AlN in the flat-layer P6_3/mmc-type hexagonal structure (planarity imposed), with Mg on 25% and Ta on 12.5% of cation sites, +2% biaxial strain relative to the wurtzite phase's (0001) plane, one Al30Mg12Ta6N48 SQS cell
functional: HSE06 on r2SCAN+rVV10 geometries
remark: this method missed its lab check
calculated bandgap energy (counting any defect levels): 1.66 eV

Ba-doped tetragonal (P42/nmc) Hf0.5Zr0.5O2 with Ba on 3.12% of cation sites and compensating vacancies on 1.56% of O sites, coherent with the (001) plane of the polar phase at +3% biaxial strain, in its own most stable orientation, one SQS supercell (Zr16Hf15BaO63)
functional: DFT (LDA)
remark: not checked against measurements; the tetragonal cell is distorted, and is tetragonal only on average
calculated bandgap energy (counting any defect levels): 4.01 eV

Mg-doped tetragonal (P42/nmc) ZrO2 with Mg on 3.12% of cation sites and compensating vacancies on 1.56% of O sites, cell and ions relaxed to zero stress, single Zr31MgO63 SQS cell
functional: r2SCAN+rVV10
remark: not checked against measurements
calculated bandgap energy (counting any defect levels): 4.50 eV

wurtzite-structure Al0.75Sc0.25N with 8.33% of its cation sites occupied by B, zero stress, single Al32Sc12B4N48 SQS, homogeneous polarization switching via the nonpolar h-BN-like phase
functional: HSE06 on r2SCAN+rVV10 geometries
calculated bandgap energy (at the transition state): 3.00 eV

bilayer 3R-MoS2 with stacking sequence AbA-BcB from bottom to top, +4% in-plane biaxial strain, sites labeled bottom to top, uppercase for anions and lowercase for cations
functional: rev-vdW-DF2
remark: not checked against measurements
calculated bandgap energy: 0.44 eV

ZrO2 (Pca2₁) doped with C at 6.25% of the cation sublattice, fully relaxed, one Zr30C2O64 SQS, uniform shift-across (SA) switching path through Pbcm, O passing through the cation planes
functional: HSE06 on r2SCAN+rVV10 geometries
calculated bandgap energy (at the transition state): 5.14 eV

Ce-substituted ZrO2 with the tetragonal P42/nmc structure and an Ce cation fraction of 6.25%, cell and ions relaxed to zero stress, single Zr30Ce2O64 SQS cell
functional: DFT (LDA)
remark: not checked against measurements
calculated bandgap energy (counting any defect levels): 2.56 eV

zinc blende GaN with Li on 2.08% of the cation sites and Zr on 4.17% of the cation sites, stress-free, one quasi-random Ga45Zr2LiN48 cell
functional: DFT-PBEsol
remark: the same calculation in HSE06 missed its lab check
calculated bandgap energy (counting any defect levels): 1.34 eV

α-PbO2-type TiO2 supercell of 8 formula units with 1 Ti replaced by Al and another 1 by Ta, lowest-energy config. found, stress σ = 0, s.g. P1
functional: HSE06 on r2SCAN+rVV10 geometries
remark: not checked against measurements; the α-PbO2-type cell's phonons weren't tested
calculated bandgap energy: 4.29 eV

h-BN-like AlN with 16.7% Y substitution on the cation sublattice, layers constrained to be planar, -2% biaxial strain relative to the wurtzite phase's (0001) plane, one Al40Y8N48 SQS cell
functional: HSE06 on r2SCAN+rVV10 geometries
remark: this method missed its lab check
calculated bandgap energy (counting any defect levels): 3.79 eV

polar orthorhombic (Pca21) Hf0.5Zr0.5O2 with V on 12.5% of the cation sites and compensating vacancies on 3.12% of the cation sites, stress-free, one quasi-random Zr14Hf13V4O64 cell, lowest unconstrained path found for polarization reversal in 32 formula units
functional: HSE06 on r2SCAN+rVV10 geometries
calculated bandgap energy (at the transition state): 2.95 eV

Sn-doped, O-deficient polar orthorhombic Pca2_1 ZrO2 with Sn on 6.25% of cation sites and uncompensated vacancies on 3.12% of O sites, fully relaxed, one Zr30Sn2O62 SQS, uniform shift-across (SA) switching path through Pbcm, O passing through the cation planes
functional: HSE06 on r2SCAN+rVV10 geometries
calculated bandgap energy (at the transition state): 3.61 eV

polar orthorhombic (Pca21) Hf0.5Zr0.5O2 with Al on 3.12% of the cation sites, Ga on 3.12% of the cation sites and compensating vacancies on 1.56% of the O sites, stress-free, one quasi-random Hf15Zr15AlGaO63 cell, uniform polarization reversal with oxygen crossing the cation planes, through Pbcm
functional: HSE06 on r2SCAN+rVV10 geometries
calculated bandgap energy (at the transition state): 4.98 eV

rock-salt MgO with 4 Be for Mg in 16 formula units, one quasi-random cell, (001) film at 0% biaxial strain, space group P1
functional: DD-PBE0 on r2SCAN+rVV10 geometries
remark: not checked against measurements
calculated bandgap energy: 7.90 eV

Sr-doped polar orthorhombic HfO2 (Pca2₁) with Sr on 3.12% of cation sites and charge-compensating vacancies on 1.56% of O sites, biaxially strained (+1%) (001) film, single Hf31SrO63 SQS, coherent polarization reversal through the tetragonal structure
functional: HSE06 on r2SCAN+rVV10 geometries
remark: the tetragonal structure is no minimum here, so the path may pass by others
calculated bandgap energy (at the transition state): 5.54 eV

wurtzite-structure Al0.67Sc0.33N with 12.5% of its cation sites occupied by Gd, cell and ions relaxed to zero stress, single Al26Sc16Gd6N48 SQS cell
functional: DFT-HSE06
remark: this method missed its lab check; 4f levels left out
calculated bandgap energy (counting any defect levels): 4.16 eV

Y-doped polar orthorhombic Hf0.5Zr0.5O2 (Pca2₁) with Y on 6.25% of cation sites and charge-compensating vacancies on 1.56% of O sites, coherent with the (111) plane of the polar phase at -1% biaxial strain, in its own most stable orientation, one SQS supercell (Hf15Zr15Y2O63)
functional: HSE06 on r2SCAN+rVV10 geometries
remark: not checked against measurements
calculated bandgap energy (counting any defect levels): 4.88 eV

antipolar Pbca phase of HfO2 with La substituted on 6.25% of the cation sites and 1.56% of the O sites vacant for charge compensation, cell and ions relaxed to zero stress, single Hf30La2O63 SQS cell
functional: DFT (LDA)
remark: not checked against measurements
calculated bandgap energy (counting any defect levels): 3.56 eV

zinc blende GaN with Sc on 29.2% of the cation sites, stress-free, one quasi-random Ga34Sc14N48 cell
functional: HSE06 on r2SCAN+rVV10 geometries
remark: this method missed its lab check
calculated bandgap energy (counting any defect levels): 3.64 eV

tetragonal (P42/nmc) ZrO2 with Ta on 3.12% of the cation sites and N on 1.56% of the anion sites, stress-free, one quasi-random Zr31TaO63N cell
functional: DFT (LDA)
remark: not checked against measurements
calculated bandgap energy (counting any defect levels): 3.55 eV

anatase TiO2 with 1 Ga for Ti and 1 interstitial Li in 16 formula units, lowest arrangement found, stress-free, space group C2
functional: HSE06 on r2SCAN+rVV10 geometries
remark: not checked against measurements
calculated bandgap energy: 3.67 eV

wurtzite ZnO with Be on 50% of the cation sites, stress-free, one quasi-random Zn24Be24O48 cell, uniform polarization reversal through the layered hexagonal structure
functional: HSE06 on r2SCAN+rVV10 geometries
calculated bandgap energy (at the transition state): 4.31 eV

polar orthorhombic (Pca21) ZrO2 with Y on 6.25% of the cation sites and compensating vacancies on 1.56% of the O sites, clamped to the polar phase's (111) plane at +2% biaxial strain, in its own lowest orientation, one quasi-random Zr30Y2O63 cell
functional: HSE06 on r2SCAN+rVV10 geometries
remark: not checked against measurements
calculated bandgap energy (counting any defect levels): 4.91 eV

Y–Si co-doped polar o-phase HfO2 (Pca2_1) with Y on 12.5% and Si on 6.25% of cation sites, compensated by vacancies on 3.12% of O sites, cell and ions relaxed to zero stress, single Hf26Y4Si2O62 SQS cell
functional: HSE06 on r2SCAN+rVV10 geometries
remark: not checked against measurements; the polar phase is strongly distorted
calculated bandgap energy (counting any defect levels): 5.53 eV